DFT results

Compound	Symmetry	System	Method	Surface energy σ [J m⁻²]
Cd2AuAlS4 (cadmium gold aluminum sulfide)	I-42m, no. 121	(110) surface	r2SCAN	0.39
BeMo2O4 (beryllium molybdenum oxide)	Pnma, no. 62	(010) surface	r²SCAN+U	1.90
ordered Ta0.25Nb0.75N(21-30) surface	P-6, no. 174	-	r2SCAN	2.97
La2IrTa3O12 (lanthanum iridium tantalum oxide)	P21, no. 4	(001) surface	r2SCAN	1.26
Ca3V12O29(BO3)	P1, no. 1	(011) surface	r2SCAN	0.49
ZnGa2GeAs4(211) surface	I-42m, no. 121	-	r²SCAN+rVV10	0.92
NbO2Cl(120) surface	P4/n, no. 85	-	r2SCAN	0.31
Sc4Hf3ZrFe16	Cmm2	(221) surface	r2SCAN	2.46